Q: What does rev-vdW-DF2 give for the CH2CH2CH2CH2CH2CH ring adsorbed on Al/Ru-terminated RuAl(110)?
A: The nearest surface Ru distance from adsorbate C is 2.23 angstrom, the nearest surface Ru distance from adsorbate H is 1.80 angstrom, the maximum C-H bond length within the adsorbate is 1.23 angstrom and the r_max(C–C), adsorbate-internal bonds is 1.54 angstrom.